Calculated properties

Within DFT (r2SCAN), the vacancy-phosphorus pair (V_{W}–P_{Se}) in 2H-WSe2 (2H polytype, at the measured lattice, charge -2, C1 but nearly Cs symmetry) (remark: the ground state's spin is unsure; may depend on the cell's size and k-points) is found to have a P–Se bond length at the defect of 2.312 angstrom and a total magnetic moment (spin contribution) of 1 μ_B.